With PBEsol+SOC, we obtain for MnCoIrSn [Pmmm] a net spin moment of 1.1 μB per atom.

Calculations on tetragonal Co$_2$PtNiAl$_2$ [P4mm, #99] with AM05 yield a net spin moment of 0.3 μB per atom.